cubic GaP, Ga self-interstitial, charge +2, spin 1/2, about Td symmetry, nucleus: Ga with 4 P at 2.33 to 2.47 Å and 1 Ga at 2.87 Å, 2.87 Å from the atom with the most spin, mean of 6 alike
functional: PBEsol on HSE06 geometries
remark: the isotropic part lacks core polarization
isotropic hf interaction constant a of ⁶⁹Ga: 121 MHz
⁶⁹Ga anisotropic hyperfine parameter b (A∥ = a + 2b): 3.37 MHz

single boron atom substituted into the copper lattice 4.1 Å beneath the (111) face
functional: r2SCAN+rVV10 on rescaled rev-vdW-DF2 geometries
remark: the same calculation in rev-vdW-DF2 missed its lab check on pure metals
reaction energy of B-for-Cu substitution by BH3 gas, with 3/2 H2(g) and solid Cu as by-products: 0.76 eV

(100) silicon with a 2×1 dimer reconstruction and every dimer atom singly F-terminated, etch step (*Si)2(*SiF)Si• + FNO(g) → (*Si)2(*SiF)SiF + NO(g) (the dangling bond taking F from FNO), 1.18 nm² cell
functional: HSE06-D3(BJ)//r2SCAN+rVV10 with a ωB97M-V cluster correction
remark: not checked against measurements; other bonds change too
relative energy of the separated products (separated reactants = 0): -3.15 eV
ΔE_rxn from isolated reactants to adsorbed products (before desorption): -4.09 eV
desorption energy E_des of the volatile product: 0.94 eV

a-In–Ga–Zn–O with cation ratio In:Ga:Zn = 4:1:1, O atom (bonded to 2 In, 1 Ga and 1 Zn; 3.08 Å from the defect) at an O vacancy holding one H (charge -1; as H on metal; the missing O was bonded to 4 In; nearest metals Ga at 1.7 Å, In at 1.7 Å, In at 1.8 Å, In at 3.2 Å and Zn at 3.6 Å)
functional: HSE06 on r2SCAN geometries
remark: such values missed their lab check; a learned potential made the glass; it may ionize in a larger cell; metals trap two of the electrons, and in HSE06 such forms are almost never as stable as charge +1; the sign means little, as η is near 1
¹⁷O quadrupolar coupling constant C_Q: 1.31 MHz

interstitial C at the coincidence interface of Pnma NiSi(010) with Ta-terminated WC-type TaN(0001), one solute atom per 1.42 nm², matched at 5:19 surface cells, rotated by 7.4°, TaN strained by 3.5% and -3%
functional: r²SCAN
remark: this method missed its lab check; an idealized interface, with no sites tried inside the TaN; the host has moments that may be an artifact; the conductor would break within itself first
free-surface minus interface segregation energy per solute atom (Rice-Wang, negative = embrittling), with the solute on the NiSi fracture surface: 0.04 eV
solute-induced change in the work of separation per unit area, with the solute left on the NiSi fracture surface: 0.00 J/m²

La4As3 (space group No. 220), r2SCAN structure
functional: r2SCAN + spin-orbit coupling + Boltzmann transport with a constant relaxation time
remark: the same calculation in r2SCAN missed its lab check on Hall coefficients for a constant mean free path; without dispersion, so weakly bound layers or chains may lie too far apart; the mean Hall coefficient's sign depends on the scattering that is assumed
ordinary Hall coefficient for ω_cτ ≪ 1 at 295 K (R_H < 0 for electrons): 2.81 ×10⁻¹⁰ m³/C

CHC-covered Ir(111), 1.03 nm² cell
functional: rev-vdW-DF2
electron work function at a surface coverage of 3.9 nm⁻²: 4.41 eV
mean net charge per adsorbate from Bader analysis, coverage 3.9 per nm²: -0.46 e

the gas-phase dissociation Si(nPr)Cl3 → Si(nPr)Cl2 + Cl
functional: ωB97M-V//ωB97X-D3(BJ)
remark: not checked against measurements
dissociation energy at 0 K: 4.88 eV